First-principles data

tetragonal Cd2 Cu1 O4 Zn1 (P-42m, no. 111)
functional: WC
remark: doubtful: it includes the strain energy of another functional's geometry
ΔH_mix relative to Cd3ZnO4 (P-43m) and Cu3ZnO4 (P-43m): 52.76 meV per atom